We ran r2SCAN meta-GGA on cubic CoIr2Se4 (space group Fd-3m) (temperature: 300) and found that its share of the heat-carrying phonons' scattering that is by four-phonon collisions at 300 K by the Boltzmann equation in r2SCAN is 4.0 % and its free path beyond which half of the heat is carried at 300 K by the Boltzmann equation in r2SCAN is 155.4 nm. We ran r2SCAN meta-GGA on a (111)-oriented orthorhombic RuAlB surface (space group Cmcm) and found that its work function is 4.49 eV. When HfTaPt4 (space group Amm2) is calculated with r2SCAN meta-GGA, the density is 19.03 g/cm³, the energy above competing phases is 17 meV/atom, the cohesive energy is 7.15 eV/atom and the states at Fermi level is 0.32 per eV per atom. We ran r2SCAN meta-GGA on a (10-10)-oriented trigonal CoAl5Te3O18 surface (space group P321) (no spin) and found that its ionization energy is 7.82 eV.